First-principles data

Q: What does BEEF-vdW give for Mo2FeB2 in P4/mbm?
A: The DOS within ~0.4 eV of E_F is 0.550 states/eV per atom, the spin polarization ratio near the Fermi energy is -18.52 % and the largest atomic spin magnetic moment is 1.759 Bohr magnetons.

Task: estimate the TM result for neutral V_Mo (next to 12 Fe and 4 Mo) in trigonal ScMo₃Fe₈ in P3m1 (36 atoms per supercell) (remark: doubtful).
Answer: DOS within ~0.4 eV of E_F 1.148 states/eV per atom, spin polarization ratio near the Fermi energy -1.99 %, total magnetization of the cell 2.115 Bohr magnetons and largest atomic spin magnetic moment 2.127 Bohr magnetons

Task: estimate the N12 result for neutral Ta_Mo in orthorhombic TaMoS₂Se₂ in Pmc2₁ (24 atoms per supercell).
Answer: DOS within ~0.4 eV of E_F 0.538 states/eV per atom

Task: estimate the r²SCAN+rVV10 result for trigonal MgRhGa in P31m.
Answer: DOS within ~0.4 eV of E_F 0.379 states/eV per atom

Task: estimate the r²SCAN+rVV10 result for B1 indium phosphide.
Answer: DOS within ~0.4 eV of E_F 0.468 states/eV per atom

Task: estimate the DFT-HSE06 result for Hf6BGe2 in P31m.
Answer: DOS within ~0.4 eV of E_F 0.413 states/eV per atom

Task: estimate the BEEF-vdW result for rhombohedral Ca₄LaY₃Te₈ in R3̄m.
Answer: DOS within ~0.4 eV of E_F 0.512 states/eV per atom

Q: What does DFT (LDA) give for neutral V_Sr (3-fold site) in orthorhombic Sr₅Pd₂Sn in Fmmm (32 atoms per supercell)?
A: The DOS within ~0.4 eV of E_F is 0.519 states/eV per atom.

Q: What does DFT-r2SCAN give for In_Nb in tetragonal NbRh in P4/mmm (doped with 25% indium)?
A: The DOS within ~0.4 eV of E_F is 0.743 states/eV per atom.

Q: What does r²SCAN+SOC give for a neutral C vacancy (site 1 of 2) in Nb2TiC3 in C2/m (36-atom cell)?
A: The DOS within ~0.4 eV of E_F is 0.298 states/eV per atom.

Task: estimate the rVV10 result for a neutral S vacancy (site 3 of 7) in TiMo3S7Se in Pm (24-atom cell).
Answer: DOS within ~0.4 eV of E_F 0.261 states/eV per atom

Task: estimate the DFT-PBEsol result for neutral Ge_Ir (4-fold site) in orthorhombic La₂AgIr₃Ge₄ in C222 (30 atoms per supercell).
Answer: DOS within ~0.4 eV of E_F 0.530 states/eV per atom